Within DFT (LDA), the hexagonal CdCsBr3 (10-10) surface (6.6 Å thin film) (remark: doubtful: it includes the strain energy of another functional's geometry) is found to have a specific surface energy of 0.13 J/m2. Within DFT (r2SCAN), the Ru2WZr3Si3 (010) surface (Amm2, orthorhombic) (5.9 Å thin film) (remark: doubtful: it includes the strain energy of another functional's geometry) is found to have a specific surface energy of 2.62 J/m2. Within DFT (PBEsol), the AlCuTi2 (110) surface (Pmmm, orthorhombic) (7.0 Å thin film) (remark: doubtful: it includes the strain energy of another functional's geometry) is found to have a specific surface energy of 2.08 J/m2. Within PET-OMAD-S (machine-learned potential), the (110) surface of AlCu (P4/mmm) (11.8 Å film) is found to have a specific surface energy of 1.26 J/m2. the In4CuAg (110) surface (Cmme, orthorhombic) (7.0 Å thin film) was studied in PET-OMat-S (machine-learned potential), where its specific surface energy equals 0.47 J/m2. Within DFT (PBEsol), the Zr2Ag (001) surface (I4/mmm, tetragonal) (6.1 Å thin film) is found to have a specific surface energy of 2.43 J/m2. Within DFT (PBE), the CdSe (001) surface (Fm-3m, cubic) (17.2 Å thin film) is found to have a specific surface energy of 0.21 J/m2. the AlScN2 (11-20) surface (P3m1, trigonal) (5.0 Å thin film) was studied in DFT (PBE), where its specific surface energy equals 1.54 J/m2. the rock-salt TiN (110) surface (10.4 Å thin film) was studied in MEAM (force field), where its specific surface energy equals 3.26 J/m2. the Cd2PbS3 (100) surface (Imm2, orthorhombic) (4.2 Å thin film) was studied in DFT (PBE) (remark: doubtful: it includes the strain energy of another functional's geometry), where its specific surface energy equals 0.20 J/m2. The (0001) surface of α-Ga2O3 (R-3c) (9.0 Å film) was studied in SevenNet-l3i5 (machine-learned potential), where its specific surface energy equals 0.85 J/m2. The (010) surface of Li4AlTaO6 (Amm2) (10.3 Å film) was studied in DFT (LDA) (remark: doubtful: it includes the strain energy of another functional's geometry), where its specific surface energy equals 0.76 J/m2. the CuAgMg2As2 (001) surface (P-4m2, tetragonal) (13.3 Å thin film) was studied in DFT (PBE), where its specific surface energy equals 0.50 J/m2. Within DFT (PBEsol), the GeSiAs2O (010) surface (Cc, monoclinic) (6.3 Å thin film) is found to have a specific surface energy of 0.16 J/m2. Within PET-MAD-S 1.6 (machine-learned potential), the Cd2SSe (110) surface (P4/mmm, tetragonal) (11.1 Å thin film) is found to have a specific surface energy of 0.30 J/m2. the CuAgO4 (110) surface (Imma, orthorhombic) (8.1 Å thin film) was studied in PBE+D3(BJ) (remark: doubtful: it includes the strain energy of another functional's geometry), where its specific surface energy equals -0.01 J/m2. Within DFT (PBEsol), the monoclinic AlGaO3 (001) surface (11.1 Å thin film) is found to have a specific surface energy of 1.31 J/m2. the Ta3CN2 (010) surface (Imm2, orthorhombic) (9.0 Å thin film) was studied in DFT (PBEsol), where its specific surface energy equals 3.81 J/m2. Within DFT (r2SCAN), the PdPtGeSi (100) surface (Pmn2_1, orthorhombic) (7.2 Å thin film) is found to have a specific surface energy of 1.39 J/m2. the Pd (001) surface (Fd-3m, cubic) (8.4 Å thin film) was studied in EAM (force field), where its specific surface energy equals 1.69 J/m2. When Pd (fcc, Fm-3m) is measured, the mean surface energy is 2.1 J/m². Within DFT (PBEsol), the LiNbO3-type TaLiO3 (11-20) surface (5.1 Å thin film) is found to have a specific surface energy of 1.12 J/m2. Within PBE+D3(BJ), the LiBSe2 (11-20) surface (P3m1, trigonal) (3.5 Å thin film) (remark: doubtful: it includes the strain energy of another functional's geometry) is found to have a specific surface energy of 0.03 J/m2. Within DFT (PBEsol), the Co (111) surface (Fm-3m, cubic) (14.2 Å thin film) (remark: doubtful: it includes the strain energy of another functional's geometry) is found to have a specific surface energy of 2.51 J/m2. As measured, Co (Fm-3m) has a mean surface energy of 1.95 J/m² (solid at melting point). the Ga2ZrScGe2 (010) surface (Amm2, orthorhombic) (3.9 Å thin film) was studied in DFT (LDA) (remark: doubtful: it includes the strain energy of another functional's geometry), where its specific surface energy equals 1.52 J/m2. Within DFT (r2SCAN), the β-AlLi5O4 (010) surface (6.4 Å thin film) is found to have a specific surface energy of 1.15 J/m2. the In8CuAu (010) surface (C222, orthorhombic) (11.9 Å thin film) was studied in DFT (PBEsol), where its specific surface energy equals 0.54 J/m2. Within DFT (PBEsol), the (11-20) surface of Nb2AlC MAX phase (P63/mmc) (6.2 Å film) is found to have a specific surface energy of 2.88 J/m2. Within DFT (PBE), the (11-20) surface of SrAl2Si2 (P-3m1) (6.3 Å film) (remark: doubtful: it includes the strain energy of another functional's geometry) is found to have a specific surface energy of 0.91 J/m2. the t-ZrO2 (100) surface (9.0 Å thin film) was studied in rigid-ion Morse (force field) (remark: doubtful), where its specific surface energy equals 2.47 J/m2. Experiment gives ZrO2 (tetragonal, P42/nmc) a mean surface energy of 0.9 J/m² (nanostructure, surface enthalpy, nanocrystalline samples, area from XRD crystallite size, oxide melt solution calorimetry). the ZnMg3O4 (010) surface (C2/m, monoclinic) (6.0 Å thin film) was studied in PBE+D3(BJ) (remark: doubtful: it includes the strain energy of another functional's geometry), where its specific surface energy equals 2.39 J/m2. Within DFT (LDA), the (001) face of arsenopyrite (FeAsS) (5.2 Å thin film) (remark: doubtful) is found to have a specific surface energy of 1.36 J/m2. The (001) surface of B20 AlPt (P213) (9.7 Å film) was studied in PET-OMAD-S (machine-learned potential), where its specific surface energy equals 1.56 J/m2.